scalar-relativistic r2SCAN gives an isolated pair of neutral Rh and Au atoms (lowest electronic state found, relative to the separate atoms) (remark: not checked against measurements) an interaction potential at an internuclear distance of 0.9 Å of 436.3 eV, an interaction potential at an internuclear distance of 1 Å of 268.1 eV, an interaction potential at an internuclear distance of 1.1 Å of 168.7 eV, an interaction potential at an internuclear distance of 1.2 Å of 107.8 eV, an interaction potential at an internuclear distance of 1.3 Å of 68.91 eV and an interaction potential at an internuclear distance of 1.4 Å of 43.73 eV.
scalar-relativistic PBE0 predicts that an isolated Cr⁰–Ru⁰ atom pair (lowest state found, referenced to the free atoms) (remark: not checked against measurements) has an interaction potential at an internuclear distance of 0.6 Å of 970.9 eV, an interaction potential at an internuclear distance of 0.7 Å of 529.1 eV, an interaction potential at an internuclear distance of 0.8 Å of 294.2 eV, an interaction potential at an internuclear distance of 0.9 Å of 169.2 eV, an interaction potential at an internuclear distance of 1 Å of 99.13 eV and an interaction potential at an internuclear distance of 1.1 Å of 57.85 eV.
scalar-relativistic PBE0 predicts that an isolated S⁰–Se⁰ atom pair (lowest state found, referenced to the free atoms) (remark: not checked against measurements) has an interaction potential at an internuclear distance of 0.2 Å of 10192.0 eV, an interaction potential at an internuclear distance of 0.25 Å of 6284.7 eV, an interaction potential at an internuclear distance of 0.3 Å of 4068.3 eV, an interaction potential at an internuclear distance of 0.35 Å of 2769.9 eV, an interaction potential at an internuclear distance of 0.4 Å of 1974.2 eV and an interaction potential at an internuclear distance of 0.45 Å of 1458.4 eV.
scalar-relativistic r2SCAN gives an isolated He⁰–Pt⁰ atom pair (lowest state found, referenced to the free atoms) (remark: not checked against measurements; lacks spin-orbit coupling, which matters here) an interaction potential at an internuclear distance of 0.6 Å of 140.7 eV, an interaction potential at an internuclear distance of 0.7 Å of 80.24 eV, an interaction potential at an internuclear distance of 0.8 Å of 46.61 eV, an interaction potential at an internuclear distance of 0.9 Å of 27.11 eV, an interaction potential at an internuclear distance of 1 Å of 15.59 eV and an interaction potential at an internuclear distance of 1.1 Å of 8.813 eV.
scalar-relativistic LDA gives an isolated pair of neutral Mn and Cs atoms (lowest electronic state found, relative to the separate atoms) (remark: not checked against measurements) an interaction potential at an internuclear distance of 0.7 Å of 649.3 eV, an interaction potential at an internuclear distance of 0.8 Å of 404.0 eV, an interaction potential at an internuclear distance of 0.9 Å of 252.9 eV, an interaction potential at an internuclear distance of 1 Å of 157.5 eV, an interaction potential at an internuclear distance of 1.1 Å of 101.0 eV and an interaction potential at an internuclear distance of 1.2 Å of 67.20 eV.
scalar-relativistic MP2 gives an isolated S⁰–W⁰ atom pair (lowest state found, referenced to the free atoms) (remark: not checked against measurements; lacks spin-orbit coupling, which matters here) an interaction potential at an internuclear distance of 0.9 Å of 197.8 eV, an interaction potential at an internuclear distance of 1 Å of 122.4 eV, an interaction potential at an internuclear distance of 1.1 Å of 76.95 eV, an interaction potential at an internuclear distance of 1.2 Å of 48.76 eV, an interaction potential at an internuclear distance of 1.3 Å of 29.18 eV and an interaction potential at an internuclear distance of 1.4 Å of 16.00 eV.
scalar-relativistic CCSD(T) gives an isolated C⁰–Ge⁰ atom pair (lowest state found, referenced to the free atoms) (remark: not checked against measurements) an interaction potential at an internuclear distance of 0.9 Å of 47.25 eV, an interaction potential at an internuclear distance of 1 Å of 28.37 eV, an interaction potential at an internuclear distance of 1.1 Å of 16.00 eV, an interaction potential at an internuclear distance of 1.2 Å of 7.928 eV, an interaction potential at an internuclear distance of 1.3 Å of 2.832 eV and an interaction potential at an internuclear distance of 1.4 Å of -0.229 eV.
scalar-relativistic CCSD(T) predicts that an isolated He⁰–Ba⁰ atom pair (lowest state found, referenced to the free atoms) (remark: not checked against measurements) has an interaction potential at an internuclear distance of 0.8 Å of 70.59 eV, an interaction potential at an internuclear distance of 0.9 Å of 47.29 eV, an interaction potential at an internuclear distance of 1 Å of 32.76 eV, an interaction potential at an internuclear distance of 1.1 Å of 23.30 eV, an interaction potential at an internuclear distance of 1.2 Å of 16.82 eV and an interaction potential at an internuclear distance of 1.3 Å of 12.21 eV.